crystal & space group & system & functional & strain energy per atom [meV/atom] & mean in-plane stress (negative in compression) [GPa] \\
\hline
Ta$_2$NbW$_3$ & Cmmm & -2% biaxial strain in the (001) plane & PET-OMAD-S (machine-learned potential) & 12.46 & -6.330 \\